Computed values

Within PBE+D3, monoclinic potassium hexachlorostannate(IV) (remark: doubtful: it includes the strain energy of another functional's geometry) is found to have a relative total energy (Fm-3m phase taken as zero) of 8.84 meV atom⁻¹.
Cu2Te in Imm2 was studied in SevenNet-l3i5 (machine-learned potential), where its relative total energy (Fm-3m phase taken as zero) equals 9.73 meV atom⁻¹.